Q: What does PET-OMat-S (machine-learned potential) give for ordered Sr0.5Ca0.5CdO2 in #139 (remark: without LO-TO splitting)?
A: The highest zone-center phonon is 583 cm-1.

Q: What does r2SCAN give for Co2Rh3 in #65 (remark: doubtful; without LO-TO splitting)?
A: The highest zone-center phonon is 311 cm-1.

Task: estimate the MACE-MPA-0 (machine-learned potential) result for Hf6TaZr in #38 (remark: doubtful: it relaxed to a cell whose proportions differ from the given one's by over 8%; without LO-TO splitting).
Answer: highest zone-center phonon 135 cm-1

Q: What does MACE-MPA-0 (machine-learned potential) give for PbS3TeZn3 in #160 (remark: without LO-TO splitting)?
A: The highest zone-center phonon is 279 cm-1.

Task: estimate the PET-MAD-S 1.6 (machine-learned potential) result for Mg3Zn3S2Se4 in P3m1 (remark: without LO-TO splitting).
Answer: highest zone-center phonon 386 cm-1

Task: estimate the PBEsol result for MnRhCoSi in F-43m (remark: without LO-TO splitting).
Answer: highest zone-center phonon 289 cm-1

Q: What does MACE-MPA-0 (machine-learned potential) give for BiLi5O5 in #12 (remark: without LO-TO splitting)?
A: The highest zone-center phonon is 602 cm-1.

Q: What does MACE-MPA-0 (machine-learned potential) give for ordered In0.6Ga0.4N in #119 (remark: without LO-TO splitting)?
A: The highest zone-center phonon is 624 cm-1.

Task: estimate the r2SCAN result for Pd4AuCuSn2 in Pmmm (-4.5% biaxial strain in the (001) plane) (remark: without LO-TO splitting).
Answer: highest zone-center phonon 231 cm-1

Q: What does PBEsol give for AlBN2 in P3m1 (+1.5% biaxial strain in the (0001) plane) (remark: without LO-TO splitting)?
A: The highest zone-center phonon is 1016 cm-1.

Q: What does MACE-MPA-0 (machine-learned potential) give for GePt3Y in #99 (remark: without LO-TO splitting)?
A: The highest zone-center phonon is 292 cm-1.

Q: What does PET-OMAD-S (machine-learned potential) give for Pb2Zn2SSe3 in R3m (remark: without LO-TO splitting)?
A: The highest zone-center phonon is 244 cm-1.